r2SCAN meta-GGA run on Ag4GeSb3Te8 (R-3m), Te-site Se (Se_{Te}) (next to 3 Ag and 3 Sb), 1 in every 16 substituted finished: DOS near E_F (about ±0.4 eV) = 0.258 states/eV per atom
DFT (PBEsol) run on MgNiO3 (R-3), neutral O vacancy, 40-atom cell finished: total magnetic moment per cell = 2 Bohr magnetons, largest single-site spin moment (m_max) = 0.613 Bohr magnetons